hybrid DFT (HSE06) predicts that vanadium on the titanium site in anatase TiO₂ (charge +2, spin 1/2, about C1 symmetry, nucleus: Ti with 6 O at 1.88 to 2.23 Å, 2.23 Å from the atom with the most spin) (remark: not checked against measurements; a lower, rearranged state exists; the sign means little, as η is near 1) has a C_Q(⁴⁷Ti) of 24.0 MHz and a quadrupolar asymmetry parameter η_Q of 0.92.